{"formula": "MnPdGe", "sg": "P-62m", "xc": "r²SCAN", "formation energy [eV/atom]": -0.40}
{"formula": "In2Mg2SeS4", "sg": "P-3m1, #164", "xc": "HSE06+D3", "formation energy [eV/atom]": -1.09}
{"formula": "ThFe4Al8", "sg": "I4/mmm", "xc": "r²SCAN", "formation energy [eV/atom]": -0.35}
{"formula": "K2MgTe2", "sg": "Ibam", "xc": "r2SCAN+rVV10", "formation energy [eV/atom]": -1.23}
{"formula": "BaPd2In3", "sg": "Cmcm", "xc": "r²SCAN", "formation energy [eV/atom]": -0.64}
{"formula": "Ti2CuSi2", "sg": "C2/m", "xc": "r²SCAN", "formation energy [eV/atom]": -0.63}
{"formula": "lanthanum palladium selenide (La2PdSe3)", "sg": "Pnma, #62", "xc": "r2SCAN+rVV10", "formation energy [eV/atom]": -1.92}
{"formula": "RbBS2", "sg": "R-3c, #167", "xc": "r2SCAN+rVV10", "formation energy [eV/atom]": -1.02}
{"formula": "defect chalcopyrite Ga2ZnS4", "xc": "HSE06", "formation energy [eV/atom]": -0.87}
{"formula": "V-Au compound VAu5", "sg": "Cmmm, #65", "xc": "r²SCAN", "formation energy [eV/atom]": -0.05}
{"formula": "rubidium hafnium sulfide (Rb4HfS4)", "sg": "I-42m, #121", "xc": "r2SCAN+rVV10", "formation energy [eV/atom]": -1.47}
{"formula": "ZnSeO3", "sg": "Pnma, #62", "xc": "r²SCAN", "formation energy [eV/atom]": -1.15, "measured": "ZnSeO3 (phase not stated): formation enthalpy -155.9 kcal/mol (298 K)"}